Computed values

With LDA, we obtain for a v_Bi^{×} center in demicheleite-(I) (bismuth sulfoiodide) (24-atom cell, from the pure elements) a defect formation energy of 2.86 eV.

Calculations on a N_O center (site 11 of 14) in lanthanum disilicate (La2Si2O7) in P1, #1 (1 in 28) with r2SCAN (remark: doubtful: two programs disagree under PBEsol) yield a largest spin moment on one atom of 0.590 μB.

With r2SCAN, we obtain for ScGa5Al2N8 in Cm, #8 a lattice constant a of 21.39 Å, a lattice constant b of 3.201 Å and a lattice constant c of 5.560 Å.

Calculations on a Pb_Cu center in cuprous chromite (CuCrO2) in Cmcm, #63 (1 in 8) with WC (remark: doubtful) yield a net spin moment of the cell of 0.000 μB and a largest spin moment on one atom of 2.602 μB.

With vdW-DF3-opt2, we obtain for a neutral O interstitial in Ta3Si2 in P4/mbm (30-atom cell) a density of states within about 0.4 eV of the Fermi level of 0.524 states/eV per atom.

Calculations on a P_C center (next to 3 V and 3 Zr) in Zr3VIn2C2 in P3m1, #156 (1 in 8) with r2SCAN (remark: doubtful: the cells may be in different spin or electronic states, so their differences needn't come from the stated change) yield a density of states within about 0.4 eV of the Fermi level of 0.412 states/eV per atom and a net spin moment of the cell of 2.36 μB.

With MS0, we obtain for a Zr_As^{×} center in ZrIrAs in Imm2, #44 (24-atom cell) a density of states within about 0.4 eV of the Fermi level of 0.452 states/eV per atom.

Calculations on an O_P center (site 1 of 2) in MgPtP in Pmc21, #26 (1 in 8) with r²SCAN-L yield a density of states within about 0.4 eV of the Fermi level of 0.280 states/eV per atom.

Calculations on a (100) slab of BaZnGe3 in I4mm, #107 (9.4 Å film) with PBEsol yield a work function of 3.61 eV.

Calculations on Zr3RhNi2Ga3 in P-62m, #189 with PBEsol yield a bulk modulus of 160 GPa.

Calculations on a Mg_Pd^{×} center in BaMg4Pd in Pmma, #51 (24-atom cell, from the pure elements) with PET-MAD-S 1.6 (machine-learned potential) yield a defect formation energy of 2.05 eV.

Calculations on a Pb_In center (site 1 of 2) in In4GaAl3Sb8 in R3m, #160 (1 in 8) with rev-vdW-DF2 (remark: doubtful: it includes the strain energy of another functional's geometry) yield a substitution energy of 0.87 eV.